First-principles data

We ran HSEsol on indium telluride (InTe) (space group I4/mcm) and found that its formation energy is -0.4 eV per atom. Experiment gives InTe (I4/mcm) a formation enthalpy of -17.2 kcal/mol (298 K).
When NdAu2Al2 (space group P4/nmm) is calculated with r²SCAN, the density is 9.75 g/cm³, the energy above competing phases is -58 meV/atom and the states at Fermi level is 0.46 per eV per atom.
When Cd2In2O5 (space group R3m) is calculated with r²SCAN, the formation energy is -1.5 eV per atom.
We ran RPBE on a (111)-oriented surface of uranium nickel boride (U2Ni21B6) (space group Fm-3m) (without spin polarization) and found that its surface energy is 1.8 J/m².